Simulation summary

With HSEsol, we obtain for a (0001)-oriented surface of 4H-Ge (H-capped slab of thickness 13.4 Å) a calculated min. direct gap of 0.910 eV.
With PBEsol, we obtain for a (100)-oriented surface of MoReNi4 (C2/m) (t_film = 3.8 Å) (remark: doubtful: it includes the strain energy of another functional's geometry) a surface energy of 3.40 J m⁻².
Calculations on the (100) surface of YNi2B2C (I4/mmm) (5.3 Å film) with r2SCAN yield a surface energy of 2.39 J m⁻².
With SevenNet-l3i5+D3(BJ) (machine-learned potential), we obtain for InN (F-43m) a longitudinal sound speed in the polycrystalline material of 5.298 km s⁻¹, a S-wave velocity of the polycrystalline material of 2.599 km s⁻¹ and a Debye temperature (elastic) of 345.9 K. In experiments on InN (P63mc), the Debye temperature is 660 K (calorimetric, fit over narrow temperature range, heat capacity Debye fit).